WSr3O6 [C2/m] by PBEsol -> electron effective mass 0.93 m_0